DFT results

Calculations on ordered Ir2Si0.5Ge0.5 (P-6m2, No. 187) with revPBE yield a density of states within about 0.2 eV of the Fermi energy of 0.483 states/eV per atom.
Calculations on Ba3LaCr2O8 (Amm2) with PBE+U yield a unit-cell edge length a of 5.640 angstrom, a lattice parameter b of 5.658 angstrom and a c-axis lattice parameter of 13.02 angstrom.
With r²SCAN, we obtain for SrCaHfZrO6 (F-43m) (remark: doubtful) a hole eff. mass (directional harmonic avg.) of 1.269 m_e.
Calculations on LiAsO2 (R-3m) with GW (G0W0 from PBE) yield a calculated band gap of 1.68 eV.
Calculations on FeCoNi (I4mm) with PBEsol yield a heat of formation of 0.07 eV atom⁻¹.
With PBEsol, we obtain for CdAl4O7 (C2/c, No. 15) (-1.2% [100] uniaxial strain) a volume of 12.2 Å³/atom.
With GLLB-SC, we obtain for Ga2AlAs3 (P3m1) (+1.2% biaxial strain in the (0001) plane) a hole eff. mass (directional harmonic avg.) of 0.186 m_e.
With PBEsol, we obtain for CdAlGaS4 (I-4, No. 82) (-3% biaxial strain parallel to (110), zero out-of-plane strain) (remark: doubtful) a shortest Ga–neighbor distance in the first coordination shell of 2.280 angstrom and a longest Ga–X distance (X = first-shell neighbor) of 2.289 angstrom.